Formula & System & Method & Remark & Formation energy [eV] \\
\hline
rocksalt TiC & neutral Ti-site vacancy (VTi), 32-site supercell, μ_Ti at the Ti-rich limit & PW91 & doubtful: it includes the strain energy of another functional's geometry & 8.70 \\